[PET-OMat-S (machine-learned potential)] Hf2IrRhCo2Ga2 (P-4m2): mixing enthalpy with respect to F-43m HfRhCoGa and F-43m HfIrCoGa = -0.728 meV/atom